AuAgPdSn in P3m1, on the lattice of AuCuPdSn | GGA-PBE | DOS within ~0.2 eV of EF: 0.410 states/eV per atom
TiSnS in P3m1 | GGA-PBEsol | lattice parameter a: 3.255 Å | lattice constant c: 6.204 Å | calculated density: 5.796 g/cm³ | average nearest-neighbour interatomic distance: 2.548 Å
ZrTa2Nb2N5 in R3m | r²SCAN | V/N: 10.9 A^3/atom
TiSi3O8 in C2 | GGA-PBE | V/N: 17.6 A^3/atom